| crystal | symmetry | observed | theory | result |
|---|---|---|---|---|
| AlSiP | #156 | - | r2SCAN shifted to the HSE06 gap | refractive index at 589 nm (across c) 3.22; refractive index at 589 nm (along c) 3.23 |
| La3VO8H3 | #11 | - | r2SCAN+U shifted to the HSE06 gap | refractive index at 589 nm (along b) 1.91; refractive index at 589 nm (at 28° from a) 1.92; refractive index at 589 nm (at 42° from c) 1.95 |
| Sn2P2O7 | P-1 | - | r2SCAN+rVV10 shifted to the HSE06 gap | refractive index at 589 nm (at 49° from a) 1.82; refractive index at 589 nm (at 39° from c) 1.88; refractive index at 589 nm (at 29° from b) 1.93 |
| Ca2CmO4 | #55 | - | r2SCAN shifted to the HSE06 gap | refractive index at 589 nm (along a) 2.22; refractive index at 589 nm (along b) 2.70; refractive index at 589 nm (along c) 2.26 |
| AcSr2KSe4 | #10 | - | r2SCAN+rVV10 shifted to the HSE06 gap | refractive index at 589 nm (at 40° from c) 2.30; refractive index at 589 nm (along b) 2.33; refractive index at 589 nm (at 22° from a) 2.37 |
| IrLiCs2H6 | #164 | - | r2SCAN shifted to the HSE06 gap + spin-orbit coupling | refractive index at 589 nm (across c) 1.83; refractive index at 589 nm (along c) 1.84 |
| K2Se5S4 | #1 | - | r2SCAN+rVV10 shifted to the HSE06 gap | refractive index at 589 nm (at 45° from c) 2.59; refractive index at 589 nm (at 30° from a) 3.04; refractive index at 589 nm (at 42° from b) 3.22 |
| CaMg(PO4)F | C2/c | refractive index 1.594 (isokite, at 589 nm, monoclinic) | r2SCAN shifted to the HSE06 gap | refractive index at 589 nm (along a) 1.61; refractive index at 589 nm (perpendicular to the ab plane) 1.61; refractive index at 589 nm (along b) 1.63 |
| C4H14B5NO11 | #2 | - | r2SCAN+rVV10 shifted to the HSE06 gap | refractive index at 589 nm (at 38° from a) 1.50; refractive index at 589 nm (at 42° from c) 1.52; refractive index at 589 nm (at 56° from b) 1.55 |
| C3H10N2O3 | #14 | - | r2SCAN+rVV10 shifted to the HSE06 gap | refractive index at 589 nm (at 9° from a) 1.55; refractive index at 589 nm (along b) 1.60; refractive index at 589 nm (nearly perpendicular to the ab plane) 1.64 |
| Ba3Ge6O9N4 | P3 | - | r2SCAN shifted to the HSE06 gap | refractive index at 589 nm (across c) 1.85; refractive index at 589 nm (along c) 1.86 |
| ScTl3Sb2Se6 | #12 | - | r2SCAN+rVV10 shifted to the HSE06 gap | refractive index at 589 nm (nearly perpendicular to the ab plane) 5.00; refractive index at 589 nm (at 5° from a) 5.43; refractive index at 589 nm (along b) 5.54 |
| Ca2RbCl5 | #71 | - | r2SCAN+rVV10 shifted to the HSE06 gap | refractive index at 589 nm (along a) 1.70; refractive index at 589 nm (along b) 1.72; refractive index at 589 nm (along c) 1.72 |
| WO2F2 | Cmcm | - | r2SCAN+rVV10 shifted to the HSE06 gap | refractive index at 589 nm (along a) 2.19; refractive index at 589 nm (along b) 2.03; refractive index at 589 nm (along c) 1.84 |
| PdEuKO3 | #12 | - | r2SCAN shifted to the HSE06 gap | refractive index at 589 nm (nearly perpendicular to the ab plane) 2.23; refractive index at 589 nm (at 6° from a) 2.99; refractive index at 589 nm (along b) 3.10 |
| HgRb2Se2 | #72 | - | r2SCAN+rVV10 shifted to the HSE06 gap | refractive index at 589 nm (along a) 2.40; refractive index at 589 nm (along b) 2.42; refractive index at 589 nm (along c) 2.55 |
| K2Pb3Br8 | C2/m | - | r2SCAN shifted to the HSE06 gap + spin-orbit coupling | refractive index at 589 nm (at 9° from a) 2.06; refractive index at 589 nm (nearly perpendicular to the ab plane) 2.07; refractive index at 589 nm (along b) 2.09 |
| N2H8S2O5 | #62 | - | r2SCAN+rVV10 shifted to the HSE06 gap | refractive index at 589 nm (along a) 1.74; refractive index at 589 nm (along b) 1.70; refractive index at 589 nm (along c) 1.67 |
| PtI4O12 | #2 | - | r2SCAN+rVV10 shifted to the HSE06 gap | refractive index at 589 nm (at 21° from a) 2.20; refractive index at 589 nm (at 24° from b) 2.36; refractive index at 589 nm (at 31° from c) 2.39 |
| CuHPO3·2H2O | #14 | - | r2SCAN+rVV10 shifted to the HSE06 gap | refractive index at 589 nm (at 42° from a) 1.61; refractive index at 589 nm (along b) 1.63; refractive index at 589 nm (at 21° from c) 1.68 |
| Cs2Rb5Au3O2 | I4/mmm | - | r2SCAN shifted to the HSE06 gap | refractive index at 589 nm (across c) 1.97; refractive index at 589 nm (along c) 2.38 |
| CuIn5Te8 | P-42m | - | r2SCAN+rVV10 shifted to the HSE06 gap | refractive index at 589 nm (across c) 3.68; refractive index at 589 nm (along c) 3.97 |
| Li2NbS3 | P-1 | - | r2SCAN shifted to the HSE06 gap | refractive index at 589 nm (at 27° from b) 2.60; refractive index at 589 nm (at 31° from c) 2.81; refractive index at 589 nm (at 59° from c) 3.29 |
| Pb2GeF8 | #12 | - | r2SCAN shifted to the HSE06 gap | refractive index at 589 nm (along b) 1.64; refractive index at 589 nm (at 3° from a) 1.67; refractive index at 589 nm (nearly perpendicular to the ab plane) 1.67 |
| Cd3GeBr8 | R-3m | - | r2SCAN+rVV10 shifted to the HSE06 gap | refractive index at 589 nm (across c) 2.20; refractive index at 589 nm (along c) 2.15 |
| IrFe2Cl8 | #8 | - | r2SCAN+U+rVV10 shifted to the HSE06 gap | refractive index at 589 nm (at 44° from a) 1.72; refractive index at 589 nm (along b) 1.99; refractive index at 589 nm (at 44° from c) 3.09 |
| C19H18N2O | #9 | - | r2SCAN+rVV10 shifted to the HSE06 gap | refractive index at 589 nm (perpendicular to the ab plane) 1.76; refractive index at 589 nm (along b) 1.94; refractive index at 589 nm (along a) 2.18 |
| IrTl3F6 | #71 | - | r2SCAN shifted to the HSE06 gap + spin-orbit coupling | refractive index at 589 nm (along a) 1.93; refractive index at 589 nm (along b) 1.86; refractive index at 589 nm (along c) 1.91 |
| Al2TlKBr8 | #148 | - | r2SCAN shifted to the HSE06 gap + spin-orbit coupling | refractive index at 589 nm (across c) 1.83; refractive index at 589 nm (along c) 1.84 |
| HgPb2I4 | #166 | - | r2SCAN+rVV10 shifted to the HSE06 gap | refractive index at 589 nm (across c) 2.73; refractive index at 589 nm (along c) 2.77 |
| Bi2AcYO6 | #146 | - | r2SCAN shifted to the HSE06 gap + spin-orbit coupling | refractive index at 589 nm (across c) 2.35; refractive index at 589 nm (along c) 2.30 |
| Bi(HF)(BF4)2F | P21/m | - | r2SCAN+rVV10 shifted to the HSE06 gap | refractive index at 589 nm (along a) 1.50; refractive index at 589 nm (along b) 1.51; refractive index at 589 nm (perpendicular to the ab plane) 1.51 |